When PtZn2 (Cmcm, #63) is calculated with r2SCAN, the absorptive part of the interband relative permittivity at 3 eV is 8.5 and the absorptive part of the interband relative permittivity at 5 eV is 8.4.